Simulation summary

Na₂PdC₂ [P3̄m1] / DFT (r2SCAN) / average second-order on-site IFC of Na atoms: 37 N/m / average second-order on-site IFC of Pd atoms: 179 N/m / average second-order on-site IFC of C atoms: 504 N/m
Ba₂Mg₃Si₄ [C2/m] / DFT (r2SCAN) / average second-order on-site IFC of Ba atoms: 73 N/m / average second-order on-site IFC of Mg atoms: 71 N/m / average second-order on-site IFC of Si atoms: 102 N/m
CoAuO2 [R-3m] / r2SCAN+U / average second-order on-site IFC of Co atoms: 483 N/m / average second-order on-site IFC of Au atoms: 204 N/m / average second-order on-site IFC of O atoms: 286 N/m
KTl₂UI₆ [R3] / r2SCAN+U / average second-order on-site IFC of K atoms: 23 N/m / average second-order on-site IFC of Tl atoms: 20 N/m / average second-order on-site IFC of U atoms: 105 N/m / average second-order on-site IFC of I atoms: 33 N/m
FeB-type zirconium monogermanide / DFT (r2SCAN) / average second-order on-site IFC of Zr atoms: 173 N/m / average second-order on-site IFC of Ge atoms: 156 N/m
SrP8N14 [Cmcm] / DFT (r2SCAN) / average second-order on-site IFC of Sr atoms: 81 N/m / average second-order on-site IFC of P atoms: 802 N/m / average second-order on-site IFC of N atoms: 487 N/m
Ca3Se2S [P-3m1] / r2SCAN+rVV10 / average second-order on-site IFC of Ca atoms: 85 N/m / average second-order on-site IFC of Se atoms: 92 N/m / average second-order on-site IFC of S atoms: 86 N/m
strontium zirconium selenide [Pnma] / r2SCAN+rVV10 / average second-order on-site IFC of Sr atoms: 57 N/m / average second-order on-site IFC of Zr atoms: 144 N/m / average second-order on-site IFC of Se atoms: 101 N/m